Q: What does r²SCAN+rVV10 give for a shorted capacitor of polar (Pca21) Hf0.5Zr0.5O2 (001) between Mo(110) electrodes (8 cation planes thick, ordered alloy, bcc Mo strained to fit the film, abrupt single-domain model, polarization counted from cubic fluorite, with La in place of all the outermost cations and 1/2 O removed for each outermost cation at its top interface, polarized toward the top interface) (remark: the same calculation in HSE06 missed its lab check)?
A: The conduction-band offset from the electrode Fermi level (P away from the interface) is 1.57 eV, the electron barrier Φe at the interface with positive bound polarization charge is 1.47 eV, the depth of the valence-band maximum below the electrode Fermi level (P away from the interface) is 3.02 eV and the p-type Schottky barrier with polarisation pointing towards the interface is 3.11 eV.